First-principles data

Task: estimate the GGA-PBEsol result for InGaSSe$_2$ in Cc.
Answer: energy of formation -0.55 eV/atom

Q: What does r2SCAN meta-GGA give for AuPbAs in R3m (remark: doubtful: the gap is so narrow that the bands may be inverted)?
A: The mean electron mass is 0.14 m_e.

Task: estimate the SOGGA result for Lu$_3$Zr in Pm$\bar{3}$m (in the Sc$_3$Zr lattice).
Answer: density of states within about 0.2 eV of the Fermi level 1.046 states/eV per atom and mean Fermi velocity 3.364 10⁵ m/s

Task: estimate the HISS result for Cd$_3$Zn$_3$S$_2$Se$_4$ in P3m1.
Answer: computed smallest direct gap 2.158 eV

Q: What does r2SCAN+SOC give for SnPbGe$_3$Si$_3$ in Pm?
A: The volume is 24.9 Å³/atom.

Q: What does r2SCAN+SOC give for L12 TiCo$_3$ in Pm$\bar{3}$m (remark: doubtful)?
A: The density of states within about 0.2 eV of the Fermi level is 0.827 states/eV per atom, the largest spin moment on one atom is 1.276 μB and the largest orbital moment on one atom, in size is 0.059 μB.

Task: estimate the Stillinger-Weber (force field) result for ordered Zn$_{0.5}$Hg$_{0.5}$Se in Cm.
Answer: bulk modulus 58 GPa

Task: estimate the r2SCAN meta-GGA result for Ag$_2$SbAlSe$_4$ in I$\bar{4}$.
Answer: mean electronic relative permittivity 8.417 and long-wavelength refractive index (mean over directions) 2.901

Task: estimate the rVV10 result for 1T-HfSe2 in P-3m1 (-2.4% biaxial strain in the (0001) plane).
Answer: volume 24.9 Å³/atom

Q: What does GGA-PBEsol give for TaNb$_2$Ru in F$\bar{4}$3m?
A: The lowest optical phonon at the zone centre (negative if imaginary) is 176.1 cm⁻¹, the electron-phonon coupling constant λ is 0.271 and the electrons' mean free path at 300 K is 11.67 nm.

Task: estimate the optB86b-vdW result for Co$_4$HfNbSi$_4$ in Cmmm (+0.8% axial strain in the [100] direction).
Answer: density of states within about 0.2 eV of the Fermi level 0.499 states/eV per atom

Q: What does PBEsol+DMFT give for PtPd$_2$Si$_4$ in R$\bar{3}$m (pressure: 3 GPa)?
A: The largest lasting moment of a d shell in the paramagnet is 0.012 μB, the largest instantaneous moment of a d shell is 0.784 μB and the mass enhancement of the quasiparticles is 1.006.

Q: What does TPSS give for WNi$_3$Ga$_2$ in P4/mmm?
A: The energy of formation is -0.27 eV/atom.

Task: estimate the HSE06 hybrid DFT result for Y$_6$P$_3$TeSe$_2$ in C2/m (in the Sc$_6$P$_3$TeSe$_2$ lattice).
Answer: computed band gap 0.00 eV

Task: estimate the r2SCAN meta-GGA result for PdCu$_2$ in C2/m (pressure: 8 GPa).
Answer: density of states within about 0.2 eV of the Fermi level 0.303 states/eV per atom

Task: estimate the r2SCAN meta-GGA result for CoMoN$_2$ in P6$_3$mc (remark: doubtful).
Answer: shear modulus (Hill average) 94.72 GPa, Young's modulus (Hill average) 253.1 GPa, elastic constant C11 461.1 GPa, elastic constant C12 152.2 GPa, elastic constant C13 111.9 GPa and elastic constant C33 654.7 GPa

Task: estimate the GGA-PBEsol result for Au$_2$AgPd$_3$In$_2$ in C222.
Answer: bulk modulus 151 GPa

Task: estimate the GGA-PBEsol result for MgCdCu2 in Fm-3m.
Answer: density of states within about 0.2 eV of the Fermi level 0.274 states/eV per atom, mean Fermi velocity 12.28 10⁵ m/s, shear modulus (Hill average) 34.22 GPa, Young's modulus (Hill average) 91.62 GPa, Drude plasma energy (mean over directions) 8.633 eV and resistivity times mean free path, ρλ (mean over directions) 8.379 10⁻¹⁶ Ω m²

Q: What does r2SCAN meta-GGA give for MnGaGe in P4/nmm (-0.8% uniaxial strain along [100])?
A: The lattice constant c is 5.902 Å, the density is 6.939 g/cm³, the mean distance to the nearest neighbour is 2.521 Å, the shortest distance from Ga to its first shell of neighbours is 2.485 Å, the longest distance from Ga to its first shell of neighbours is 2.830 Å and the mean transverse strain is 0.110 %.
In the lab, unstrained MnGaGe (Cu2Sb type, P4/nmm) shows a = 3.963, c = 5.895 Å.

Q: What does r2SCAN meta-GGA give for BaCu$_3$In in I4mm (remark: without LO-TO splitting)?
A: The top optical phonon is 170 cm-1.

Q: What does N12 give for Ti$_3$TaN in Pm$\bar{3}$m?
A: The Poisson's ratio (Hill average) is 0.300, the longitudinal speed of sound in a polycrystal is 6.150 km/s, the transverse speed of sound in a polycrystal is 3.286 km/s and the elastic Debye temperature is 453.3 K.

Q: What does DD-RSH-CAM+SOC give for Zn$_2$PCl$_2$ in C2/m (in the Hg$_2$PCl$_2$ lattice)?
A: The computed band gap is 3.09 eV.

Task: estimate the PET-MAD-S 1.6 (machine-learned potential) result for AgGa$_3$As$_2$Te$_2$ in P$\bar{4}$m2.
Answer: lowest optical phonon at the zone centre (negative if imaginary) 32.88 cm⁻¹

Q: What does TM give for TaAg2Cu3 in P4mm (at 8 GPa) (remark: doubtful: the cell isn't fully relaxed)?
A: The density of states within about 0.2 eV of the Fermi level is 0.504 states/eV per atom.